Simulation summary

Formula, Symmetry, Method, Frequency of the lowest Γ-point optical mode (negative values denote imaginary frequencies) [cm^-1]
Ag3Zn, "I4/mmm, No. 139", DFT-HSE06, 88.42
In5AlP4As2, "P3m1, No. 156", DFT-r2SCAN, 33.38